B3LYP-D4/C-PCM predicts that the intermediate in the aqueous cleavage of the Ga-O bond of GaF2(H2O)-OGa(OH)2(H2O) (a cluster model of Ga2O3) by HF with H3O⁺ (3 further explicit waters, etchant at 1 mol/L, its parts already together, a path on which the metal first binds the new group; at this point: with the bond whole and a new group other than water on the metal) has a Ga-O distance (bond to the leaving group) of 1.923 Å. B3LYP-D4/C-PCM predicts that the first intermediate in the aqueous cleavage of the Ga-O bond of Ga(OH)2(H2O)-OGa(OH)2(H2O) (a cluster model of Ga2O3) by oxalic acid (3 further explicit waters, etchant at 1 mol/L, a path on which the metal first binds the new group; at this point: with the bond whole and a new group other than water on the metal) has a Ga-O distance (bond to the leaving group) of 1.939 Å. B3LYP-D4/C-PCM predicts that the transition state in the aqueous cleavage of the Ga-O bond of GaF2(H2O)-OGa(OH)2(H2O) (a cluster model of Ga2O3) by acid hydrolysis with H3O⁺ (3 further explicit waters, etchant at 1 mol/L, hydrolysis; at this point: Ga-O breaks) has a Ga-O distance (bond to the leaving group) of 3.011 Å and a magnitude of the imaginary frequency of 77 cm-1. B3LYP-D4/C-PCM gives the third transition state in the aqueous cleavage of the Ga-O bond of Ga(OH)2(H2O)-OGa(OH)2(H2O) (a cluster model of Ga2O3) by oxalic acid (3 further explicit waters, etchant at 1 mol/L, a path on which the metal first binds the new group; at this point: Ga-O breaks and H transfer) a Ga-O distance (bond to the leaving group) of 3.045 Å and a magnitude of the imaginary frequency of 70 cm-1. B3LYP-D4/C-PCM predicts that the transition state in the aqueous cleavage of the Ga-O bond of Ga(OH)2(H2O)-OGa(OH)2(H2O) (a cluster model of Ga2O3) by water (helped by NH3) (3 further explicit waters, etchant at 1 mol/L, hydrolysis; at this point: Ga-O breaks) has a Ga-O distance (bond to the leaving group) of 2.590 Å and a magnitude of the imaginary frequency of 90 cm-1. PBE0-D3(BJ) gives gaseous Ga(OtBu) a Ga-O distance (centre to ligand) of 1.788 Å, an intrinsic atomic orbital charge on the central Ga of 0.41 e and a Bader charge on the central Ga of 0.68 e. B3LYP-D4/C-PCM predicts that the first transition state in the aqueous cleavage of the Ga-O bond of Ga(OH)2(H2O)-OGa(OH)2(H2O) (a cluster model of Ga2O3) by HF (3 further explicit waters, etchant at 1 mol/L, a path on which the metal first binds the new group; at this point: Ga-F forms) has a Ga-O distance (bond to the leaving group) of 1.908 Å, a magnitude of the imaginary frequency of 102 cm-1, a Ga-F distance (forming bond) of 2.695 Å and an angle between the forming bond and the bond to the leaving group of 62 degrees. B3LYP-D4/C-PCM gives the initial intermediate in aqueous-phase Ga–O bond breaking by HF2⁻ in the Ga(OH)F(H2O)–OGa(OH)2(H2O) cluster model of Ga2O3 (3 further explicit waters, etchant at 1 mol/L, a path on which the metal first binds the new group; at this point: with the bond whole and a new group other than water on the metal) a Ga-O distance (bond to the leaving group) of 1.995 Å. B3LYP-D4/C-PCM predicts that the intermediate in the aqueous cleavage of the Ga-O bond of Ga(OH)2(H2O)-OSn(OH)3 (a cluster model of an oxide of In, Ga, Zn or Sn, such as IGZO or ITO) by HF with H3O⁺ (3 further explicit waters, etchant at 1 mol/L, its parts already together, a path on which the metal first binds the new group; at this point: with the bond whole and a new group other than water on the metal) has a Ga-O distance (bond to the leaving group) of 1.924 Å, a Ga-F distance (new bond) of 1.813 Å and an angle between the new bond and the bond to the leaving group of 133 degrees. B3LYP-D4/C-PCM predicts that Ga(OH)2(H2O)-OIn(OH)2(H2O) in water (before any attack on the bond shown by the dash, its lowest tautomer has a proton moved) has a Ga-O distance (bond to the leaving group) of 1.930 Å. B3LYP-D4/C-PCM gives the transition state in the aqueous cleavage of the Ga-O bond of GaF2(H2O)-OGa(OH)2(H2O) (a cluster model of Ga2O3) by water (3 further explicit waters, in pure water, hydrolysis; at this point: Ga-O breaks) a Ga-O distance (bond to the leaving group) of 3.004 Å and a magnitude of the imaginary frequency of 84 cm-1. B3LYP-D4/C-PCM gives the transition state in the aqueous cleavage of the Ga-O bond of Ga(OH)2(H2O)-OZn(OH)(H2O)2 (a cluster model of an oxide of In, Ga, Zn or Sn, such as IGZO or ITO) by acid hydrolysis with H3O⁺ (3 further explicit waters, etchant at 1 mol/L, hydrolysis; at this point: Ga-O breaks) a Ga-O distance (bond to the leaving group) of 2.983 Å and a magnitude of the imaginary frequency of 97 cm-1.